First-principles data

Cu3Au8Ga2 [P2/m]
functional: DFT-r2SCAN
colour parameter L*: 89
CIE a*: 3
CIELAB b*: 13
chroma in the CIE L*a*b* colour space: 14

UNi2Sn [Fm-3m]
functional: DFT-r2SCAN
density of electronic states at εF: 1.26 per eV per atom

C17H15BrOS [P21, No. 4]
functional: r2SCAN+SOC
r2SCAN+SOC band gap: 2.69 eV

Sr2CoFeO6 [I4/mmm]
functional: r2SCAN+U
remark: metallic, and in good metals electrons carry most of the heat
Pugh's ratio B/G: 1.60
speed of sound (longitudinal): 6.82 km/s
transverse elastic wave velocity vt: 3.98 km/s
Debye sound velocity vD: 4.42 km/s
Debye temperature TD: 584 K
minimum lattice thermal conductivity: 1.6 W/(m K)

TlPaTeO6 [P-31c, No. 163]
functional: DFT-r2SCAN
Pa 5f PDOS per atom integrated over occupied states: 1.4
VBM-referenced center of mass of the occupied Pa 5f partial DOS: -2.12 eV
Te 5s PDOS per atom integrated over occupied states: 0.7
VBM-referenced center of mass of the occupied Te 5s partial DOS: -9.75 eV
Te 5p PDOS per atom integrated over occupied states: 1.2
VBM-referenced center of mass of the occupied Te 5p partial DOS: -5.59 eV

AgPO4 [C2/c, No. 15]
functional: DFT-r2SCAN
Vzz(Ag): -10.7 ×10²¹ V/m²
(Vxx − Vyy)/Vzz at the Ag site: 0.27
Vzz(P): 0.75 ×10²¹ V/m²
(Vxx − Vyy)/Vzz at the P site: 0.80

La2AgAuSi2 [P-6m2]
functional: DFT-r2SCAN
mean atoms-in-molecules (AIM) charge on La: 1.63 e
mean atoms-in-molecules (AIM) charge on Ag: -0.69 e
mean atoms-in-molecules (AIM) charge on Au: -1.23 e
mean atoms-in-molecules (AIM) charge on Si: -0.67 e

Mg2Au5Ge [Cmmm, No. 65]
functional: DFT-r2SCAN
ΔEf: -0.29 eV per atom